First-principles data

Sn7GeS2Se4Te2 (space group I4mm) was studied in DFT-PBEsol (remark: doubtful: the cell and its end members may not have kept one structure), where its energy of mixing from Sn4SSe2Te and Ge4SSe2Te in the P4mm structure equals 11.90 meV/atom.